{"compound": "monoclinic ScVO2(SeO3)2(0 0 1)", "space_group": "P2_1/c, No. 14", "system": "terminated by O2Se over O, from the bulk band edges", "method": "DFT (r2SCAN)", "E_vac − E_CBM [eV]": 4.42}